DFT results

[PBEsol] KRbU2O6 (space group Fm-3m), +2% uniaxial strain along [111]: cell length a = 8.613 Å, density ρ = 7.245 g/cm3, average nearest-neighbor distance = 2.326 Å, minimum first-shell coordination distance d_min of Rb = 3.018 Å, maximum first-shell bond length around rubidium = 3.072 Å, average transverse strain = -0.672 %
[LDA] Mg2ZnGeO4 (space group C2/m) (remark: doubtful: it includes the strain energy of another functional's geometry): E_form = -2.07 eV atom⁻¹